## rhombohedral GdGa3O6 (gadolinium gallium oxide) (R3), uniaxial strain ε = -1.2% along [0001]
RS-DDH results
magnetic moment per atom: 0.70 μB/atom

## α-Co (P63/mmc), shear strain of +3% between the [1-100] and [0001] directions
PBEsol+SOC results
magnetic moment per atom: 1.58 μB/atom
measured: unstrained Co (P63/mmc): saturation moment per atom = 1.7 μB (bulk)

## W3Mn (Cmmm)
r²SCAN+rVV10 results
magnetic moment per atom: 0.56 μB/atom

## hexagonal PrAuSi (praseodymium gold silicide) (P63mc)
r2SCAN results
magnetic moment per atom: 0.71 μB/atom

## orthorhombic Co3Al2Ge (cobalt aluminum germanide) (Cmmm), using the Co3Ga2Ge cell parameters
rev-vdW-DF2 results
magnetic moment per atom: 0.22 μB/atom

## tetragonal MgFeNi2C (magnesium iron nickel carbide) (P4/mmm), uniaxial strain ε = -1.5% along [100]
PBEsol+SOC results
magnetic moment per atom: 0.02 μB/atom

## tetragonal ZrCrAu8 intermetallic (P4/m)
r²SCAN+rVV10 results
magnetic moment per atom: 0.35 μB/atom

## cubic TiRuNiAl intermetallic (F-43m), using the TiFeNiAl cell parameters
HSE03 results
magnetic moment per atom: 0.25 μB/atom

## PtMn (Pm-3m)
LDA (VWN) results
remark: not the ground state
magnetic moment per atom: 2.21 μB/atom

## tetragonal FeZn2Cu intermetallic (P4/mmm)
HSE06 results
magnetic moment per atom: 0.72 μB/atom

## hexagonal CrC2 (chromium carbide) (P6/mmm), using the CrB2 cell parameters
LDA results
magnetic moment per atom: 0.51 μB/atom

## monoclinic Cs2AlVTe4 (cesium aluminum vanadium telluride) (C2)
PBEsol+SOC results
magnetic moment per atom: 0.25 μB/atom